First-principles data

barium monoferrite (BaFe2S4) (I4/m); evGW0@r2SCAN; computed band gap 3.15 eV
Mg4LaZn (P4/mmm); HSE; ΔE_f -0.07 eV per atom
ZrCuGe2 (P4/nmm, #129); r2SCAN+D3(BJ)+SOC; DOS near E_F (about ±0.2 eV) 0.391 states/eV per atom
L10 CdPt; GGA-PBEsol; DOS near E_F (about ±0.4 eV) 0.267 states/eV per atom; ω_max(Γ) of the simulation cell 176.1 cm-1
AuAsS (Cm, #8); MS2 (remark: doubtful); DOS near E_F (about ±0.2 eV) 0.401 states/eV per atom
ScGa2AlN4 (P3m1), -4.5% biaxial strain in the (0001) plane; PET-OMat-S (machine-learned potential); volume 11.4 Å³ per atom
SrAg2S2 (P-3m1, #164); HSE; volume 22.4 Å³ per atom
CaMgIn2 (Fm-3m); GGA-PBEsol; volume 24.6 Å³ per atom
Cu3S2 (R32, #155); rSCAN (remark: doubtful: it includes the strain energy of another functional's geometry); ΔE_f -0.23 eV per atom
CsScCdCl6 (P312, #149); r²SCAN; ΔE_f -2.09 eV per atom
Li2LaAlTe4 (P2/m, #10); mTASK; computed smallest direct gap 1.717 eV
BaSnO3 (R-3); GGA-PBEsol; ε_s 13.4; vs measured: BaSnO3 (perovskite, Pm-3m): static permittivity = 18 (298 K)